Computed values

compound & case & method & remark & ionisation energy [eV] \\
\hline
molybdenum trisulfide (MoS3) & freestanding sheet, +1.5% uniaxial strain along a shortest lattice vector & DFT (PBE) & doubtful: the cells may differ in a second way, such as a distortion that only some of them made, so their differences needn't come from the stated change & 6.5 \\
ScGe2SbS5 & freestanding sheet, +0.5% biaxial strain in its plane & DFT (PBEsol) & doubtful & 6.5 \\
SnSSe & freestanding sheet, +0.75% uniaxial strain in its plane, at right angles to a shortest lattice vector & HSE06@PBE & doubtful & 6.9 \\
Sn3Se5S & freestanding sheet & DFT (PBEsol) & doubtful & 6.0 \\
BAs & sheet & DFT (r2SCAN) & - & 5.1 \\
SbVC2 & freestanding sheet & DFT (PBEsol) & doubtful & 5.9 \\
GeBiSbTe4 & freestanding sheet, +1% biaxial strain in its plane & HSE06@PBE & doubtful & 5.4 \\
SnPt3S2Se6 & freestanding sheet, +0.8% uniaxial strain along a shortest lattice vector & DFT (PBE) & - & 5.5 \\